Simulation summary

non-crystalline In2O3, O atom (bonded to 3 In at 2.04 to 2.09 Å), defect-free quenched configuration #5
functional: HSE06 on r²SCAN geometries
remark: such values missed their lab check; a learned potential made the glass
nuclear quadrupole coupling constant C_Q of ¹⁷O: 5.09 MHz

amorphous Ga-Zn oxide (Ga:Zn = 1:1), O atom (bonded to 1 Ga and 2 Zn at 1.79 to 1.94 Å), defect-free, quenched sample 6
functional: HSE06 on r²SCAN geometries
remark: such values missed their lab check; a learned potential made the glass
nuclear quadrupole coupling constant C_Q of ¹⁷O: 4.65 MHz

a-InGaZnO (In:Ga:Zn = 1:4:1), O atom (bonded to 3 Ga; to 3 Ga and 1 Zn without the defect; 3.55 Å from the defect) at an O vacancy holding one H (charge +1; as H on metal; the missing O was bonded to 1 In, 1 Ga and 2 Zn; nearest metals Zn at 1.9 Å, Zn at 1.9 Å, In at 2.2 Å, Ga at 2.5 Å and Ga at 3.6 Å)
functional: HSE06 on r²SCAN geometries
remark: such values missed their lab check; a learned potential made the glass
nuclear quadrupole coupling constant C_Q of ¹⁷O: 5.30 MHz

amorphous In-Ga oxide (In:Ga = 1:5), O atom (bonded to 2 In and 1 Ga at 1.82 to 2.08 Å), defect-free, quenched sample 5
functional: HSE06 on r²SCAN geometries
remark: such values missed their lab check; a learned potential made the glass
nuclear quadrupole coupling constant C_Q of ¹⁷O: 4.94 MHz

amorphous In-Zn oxide (In:Zn = 1:2), O atom (bonded to 3 In and 1 Zn; 2.78 Å from the defect) at an O vacancy (charge +2; the missing O was bonded to 5 Zn; nearest metals Zn at 2.0 Å, Zn at 2.1 Å, Zn at 2.1 Å, Zn at 2.5 Å and Zn at 2.5 Å)
functional: HSE06 on r²SCAN geometries
remark: such values missed their lab check; a learned potential made the glass; includes a lasting rearrangement of the glass; the sign means little, as η is near 1
nuclear quadrupole coupling constant C_Q of ¹⁷O: 2.34 MHz

amorphous Ga-Zn oxide (Ga:Zn = 1:2), O atom (bonded to 1 Ga and 3 Zn; to 1 Ga and 2 Zn without the defect; 3.36 Å from the defect) at an O vacancy holding one H (charge -1; as H on metal; the missing O was bonded to 1 Ga and 3 Zn; nearest metals Ga at 1.8 Å, Zn at 2.1 Å, Zn at 2.2 Å, Zn at 2.8 Å and Zn at 3.2 Å)
functional: LAK on r²SCAN geometries
remark: such values missed their lab check; a learned potential made the glass; metals trap two of the electrons, and in HSE06 such forms are almost never as stable as charge +1
nuclear quadrupole coupling constant C_Q of ¹⁷O: 4.11 MHz

a-InGaZnO (In:Ga:Zn = 5:1:3), O atom (neighbours Ga at 1.83 Å (which has 4 O), In at 2.07 Å (6 O), In at 2.17 Å (4 O), In at 2.37 Å (6 O); 3.84 Å from the defect) at an O vacancy holding one H (charge -1; as H on metal; the missing O was bonded to 2 In and 2 Zn; nearest metals Zn at 1.7 Å, Zn at 2.0 Å, In at 2.3 Å, In at 2.4 Å and Ga at 3.5 Å)
functional: HSE06 on r²SCAN geometries
remark: such values missed their lab check; a learned potential made the glass; it may ionize in a larger cell; metals trap two of the electrons, and in HSE06 such forms are almost never as stable as charge +1; the sign means little, as η is near 1
nuclear quadrupole coupling constant C_Q of ¹⁷O: 3.22 MHz
ηQ: 0.93

a-InGaZnO (In:Ga:Zn = 1:3:2), O atom (bonded to 1 In and 3 Zn at 1.94 to 2.17 Å), defect-free quenched configuration #8
functional: HSE06 on r²SCAN geometries
remark: such values missed their lab check; a learned potential made the glass
nuclear quadrupole coupling constant C_Q of ¹⁷O: -2.82 MHz

a-InGaZnO4 obtained at a quenching rate of 3 K ps⁻¹, O atom (bonded to 2 In and 1 Zn; 3.92 Å from the defect) at an O vacancy with one H 3.6 Å away (charge -1; as H on metal; the missing O was bonded to 2 In and 1 Zn; the metals nearest to the vacant site are Zn at 1.4 Å, Ga at 1.5 Å, In at 2.4 Å, Zn at 2.9 Å and Zn at 3.5 Å)
functional: r2SCAN
remark: such values missed their lab check; a learned potential made the glass; metals trap two of the electrons, and in HSE06 such forms are almost never as stable as charge +1
nuclear quadrupole coupling constant C_Q of ¹⁷O: 4.58 MHz
ηQ: 0.28

amorphous In-Ga oxide (In:Ga = 2:1), O atom (bonded to 1 In and 2 Ga at 1.87 to 2.37 Å), defect-free, quenched sample 5
functional: r2SCAN
remark: such values missed their lab check; a learned potential made the glass
nuclear quadrupole coupling constant C_Q of ¹⁷O: 5.92 MHz
ηQ: 0.65

a-InGaZnO (In:Ga:Zn = 2:1:2), O atom (bonded to 1 In, 1 Ga and 1 Zn; 3.49 Å from the defect) at an O vacancy (charge +2; the missing O was bonded to 3 In and 1 Zn; nearest metals Zn at 2.0 Å, In at 2.2 Å, In at 2.6 Å, Zn at 2.8 Å and In at 3.2 Å)
functional: r2SCAN
remark: such values missed their lab check; a learned potential made the glass
nuclear quadrupole coupling constant C_Q of ¹⁷O: 4.82 MHz
ηQ: 0.55

amorphous In-Ga-Zn oxide (In:Ga:Zn = 1:1:2), O atom (bonded to 1 Ga and 3 Zn; to 1 Ga and 2 Zn without the defect; 2.44 Å from the defect) at an O vacancy with one H 2.4 Å away (charge -1; as H on metal; the missing O was bonded to 1 In, 1 Ga and 2 Zn; the metals nearest to the vacant site are Zn at 1.5 Å, Zn at 1.6 Å, In at 2.0 Å, Ga at 3.0 Å and Ga at 3.6 Å)
functional: r2SCAN
remark: such values missed their lab check; a learned potential made the glass; it may ionize in a larger cell; metals trap two of the electrons, and in HSE06 such forms are almost never as stable as charge +1; includes a lasting rearrangement of the glass
nuclear quadrupole coupling constant C_Q of ¹⁷O: 2.71 MHz
ηQ: 0.17

amorphous gallium zinc oxide with an atomic Ga:Zn ratio of 1:5, O atom (bonded to 4 Zn; 2.97 Å from the defect) at an O vacancy (charge +2; the missing O was bonded to 5 Zn; nearest metals Zn at 2.3 Å, Zn at 2.3 Å, Zn at 2.4 Å, Zn at 2.6 Å and Zn at 2.7 Å)
functional: LAK on r²SCAN geometries
remark: such values missed their lab check; a learned potential made the glass; includes a lasting rearrangement of the glass
nuclear quadrupole coupling constant C_Q of ¹⁷O: 2.73 MHz

a-InGaZnO (In:Ga:Zn = 2:1:3), O atom (bonded to 1 In, 2 Ga and 1 Zn; 3.18 Å from the defect) at interstitial H (charge -1; as a hydroxyl; nearest metals Zn at 2.5 Å, Zn at 2.5 Å, In at 2.7 Å, Ga at 2.7 Å and Zn at 3.2 Å)
functional: HSE06 on r²SCAN geometries
remark: such values missed their lab check; a learned potential made the glass; it may ionize in a larger cell; metals trap two of the electrons, and in HSE06 such forms are almost never as stable as charge +1
nuclear quadrupole coupling constant C_Q of ¹⁷O: -1.49 MHz

amorphous gallium zinc oxide with an atomic Ga:Zn ratio of 2:1, O atom (bonded to 2 Ga and 2 Zn; 2.74 Å from the defect) at an O vacancy holding one H (charge -1; as H on metal; the missing O was bonded to 3 Ga; nearest metals Ga at 1.7 Å, Ga at 1.8 Å, Ga at 2.2 Å, Zn at 2.9 Å and Ga at 3.1 Å)
functional: HSE06 on r²SCAN geometries
remark: such values missed their lab check; a learned potential made the glass; metals trap two of the electrons
nuclear quadrupole coupling constant C_Q of ¹⁷O: 2.62 MHz

non-crystalline Ga2O3, O atom (bonded to 3 Ga at 1.86 to 1.92 Å) (the higher in coupling of 2 such), defect-free quenched configuration #7
functional: HSE06 on r²SCAN geometries
remark: such values missed their lab check; a learned potential made the glass
nuclear quadrupole coupling constant C_Q of ¹⁷O: 7.54 MHz